unimolecular rate theory on PBE0-D3(BJ) predicts that gaseous Hf(N(CH3)2)4 (p = 10 Pa, p(N2) = 100 Pa) (remark: the same calculation in ωB97M-V missed its lab check on main-group rates) has a log10(total rate constant/s⁻¹) for single-step unimolecular thermal decomposition at 400 °C of -0.5.